DFT results

[PET-OMat-S+D3(BJ) (machine-learned potential)] Mg2SnSiN4 (I-4): bulk modulus B_0 = 149 GPa
[EAM (force field)] FePtPd6 intermetallic (Cmcm): bulk modulus B_0 = 197 GPa